VNi2Zn [P4/mmm], (110) surface, 5.4 Å film | r²SCAN+rVV10 | theoretical energy gap 0.00 eV
WIr3Co2, (110)-oriented film, ca. 8 Å thick, in the ordered crystal's own setting, outermost Co sites occupied by Cu | hybrid DFT (HSE06) | theoretical energy gap 0.00 eV
SrPd2Sb2 [P4/nmm], (100) surface, 11.6 Å film | optB88-vdW | theoretical energy gap 0.00 eV [experimental value: bulk SrPd2Sb2 (CaBe2Ge2 type, P4/nmm): band gap = 0 eV (a metal, no gap)]
MgFe2 [P63/mmc] | HSE12 | theoretical energy gap 0.00 eV
CrGa2S4 [P-3m1], freestanding sheet, 1 monolayer | DFT (LDA) | theoretical energy gap 0.00 eV
SnGeIn4Te8 [C2/m], freestanding sheet, thickness of 2 layers | DFT (r2SCAN) (remark: doubtful: the cells may differ in a second way, such as a distortion that only some of them made, so their differences needn't come from the stated change) | theoretical energy gap 0.19 eV
Pt5Zn [P4/mmm] | hybrid DFT (HSE06) | theoretical energy gap 0.00 eV
(100)-oriented Mg2Pd5Al surface [Pbam], 5.4-Å-thick slab | hybrid DFT (HSE06) | theoretical energy gap 0.00 eV
ScPdAuAg [I-4m2] | DFT (LDA) | theoretical energy gap 0.00 eV
(010)-oriented Pb3SnSSe3 surface [Cm], 10.6-Å-thick slab | hybrid DFT (HSE06) | theoretical energy gap 1.12 eV
(001)-oriented MgRuO4 surface [P21/c], 5.0-Å-thick slab | hybrid DFT (HSE06) | theoretical energy gap 1.40 eV
(100)-oriented YFeGe surface [I4/mmm], 6.0-Å-thick slab | DFT (r2SCAN) | theoretical energy gap 0.00 eV